DFT results

crystal	space group	case	functional	remark	result
rhombohedral Ti2Fe3P2	R3m	-	PBEsol+U	without LO-TO splitting	top zone-centre optical mode 386 cm⁻¹
monoclinic HfSnPt2Se8	P2/m	+2.4% uniaxial strain along [100]	MACE-MPA-0+D3(BJ) (machine-learned potential)	-	lowest zone-centre optic mode frequency (negative when imaginary) -47.44 cm⁻¹